Calculated properties

DFT (r2SCAN) gives strontium cadmium silicide (SrCdSi) (P6₃/mmc, hexagonal) (same cell size and shape as SrAgSi) a mean nearest-neighbor separation of 2.808 Å and an average distance from the Cd site to its 3 nearest neighbors of 2.502 Å.
hybrid DFT (HSE06) predicts that zinc sulfide (ZnS) (P3m1, trigonal) ((10-10)-plane biaxial strain: -1.5%, cell clamped out of plane) has a mean nearest-neighbor separation of 2.324 Å, a shortest S–neighbor distance in the first coordination shell of 2.323 Å and a distance from S to its farthest first-shell neighbor of 2.330 Å.
DFT (r2SCAN) predicts that the Ru-Al-In compound Ru₄Al₃In₉ (P1, triclinic) ((001)-plane biaxial strain: +2.4%, cell clamped out of plane) has a mean nearest-neighbor separation of 2.648 Å, a shortest In–neighbor distance in the first coordination shell of 2.639 Å and a distance from In to its farthest first-shell neighbor of 3.354 Å.
DFT (r2SCAN) predicts that tantalum molybdenum oxide (Ta₂MoO₈) (Cmm2, orthorhombic) (same cell size and shape as V₂MoO₈) has a mean nearest-neighbor separation of 1.803 Å and an average distance from the Ta site to its 5 nearest neighbors of 1.912 Å.
DFT (r2SCAN) gives HgGa4P4Te (R3m) (on the lattice of HgGa4P4Se) a mean nearest-neighbor separation of 2.368 Å and an average distance from the Te site to its 4 nearest neighbors of 2.720 Å.
DFT (r2SCAN) predicts that 2H-SiC (P6₃mc, hexagonal) ([1-100]–[11-20] shear strain: +4.5%) has a mean nearest-neighbor separation of 1.868 Å, a shortest Si–neighbor distance in the first coordination shell of 1.868 Å and a distance from Si to its farthest first-shell neighbor of 1.899 Å.
HSE06+D3 gives MgCaSbCl (R-3m, rhombohedral) (same cell size and shape as CaMgAsCl) a mean nearest-neighbor separation of 2.716 Å and an average distance from the Sb site to its 7 nearest neighbors of 2.912 Å.
DFT (r2SCAN) predicts that Heusler SnPd₂Lu ([001]–[110] shear strain: +2.25%) has a mean nearest-neighbor separation of 2.844 Å, a shortest Sn–neighbor distance in the first coordination shell of 2.832 Å and a distance from Sn to its farthest first-shell neighbor of 2.948 Å.
HSE06+D3 gives indium gallium selenide (InGaSe₂) (P3m1, trigonal) ([11-20]–[0001] shear strain: +4.5%) a mean nearest-neighbor separation of 2.551 Å, a shortest In–neighbor distance in the first coordination shell of 2.605 Å and a distance from In to its farthest first-shell neighbor of 2.621 Å.
DFT (PBEsol) predicts that lithium cadmium phosphide (LiCdP) (F-43m, cubic) (same cell size and shape as LiCdAs) has a mean nearest-neighbor separation of 2.702 Å and an average distance from the P site to its 8 nearest neighbors of 2.702 Å.
r2SCAN+rVV10 gives Pt₂HfSe₄Te₂ (P-3m1, trigonal) (same cell size and shape as TiPt₂Se₄Te₂) a mean nearest-neighbor separation of 2.606 Å and an average distance from the Hf site to its 6 nearest neighbors of 2.679 Å.
DFT (r2SCAN) gives the Ti-Nb-W-Al compound TiNb₅W₂Al₄ (I4mm, tetragonal) ([110]–[001] shear strain: +2.4%) a mean nearest-neighbor separation of 2.767 Å, a shortest Ti–neighbor distance in the first coordination shell of 2.770 Å and a distance from Ti to its farthest first-shell neighbor of 3.355 Å.
DFT (r2SCAN) predicts that Ru₄TaCN₄ (P3m1, trigonal) (same cell size and shape as TaMo₄CN₄) has a mean nearest-neighbor separation of 2.058 Å and an average distance from the Ru site to its 6 nearest neighbors of 2.224 Å.
DFT (r2SCAN) predicts that the Pt-Li compound Pt₃Li₂ (P-3m1, trigonal) (same cell size and shape as Pt₃Ag₂) has a mean nearest-neighbor separation of 2.683 Å and an average distance from the Li site to its 12 nearest neighbors of 2.754 Å.
DFT (r2SCAN) gives hafnium nickel germanide (Hf₆NiGe₂) (P-62m, hexagonal) (+1% axial strain along [0001] at fixed cross-section) a mean nearest-neighbor separation of 2.741 Å, a shortest Hf–neighbor distance in the first coordination shell of 2.575 Å and a distance from Hf to its farthest first-shell neighbor of 3.554 Å.
hybrid DFT (HSE06) predicts that the Cs-Na-Bi compound CsNa₂Bi (Fm-3m, cubic) (same cell size and shape as CsNa₂Sb) has a mean nearest-neighbor separation of 3.494 Å and an average distance from the Bi site to its 8 nearest neighbors of 3.494 Å.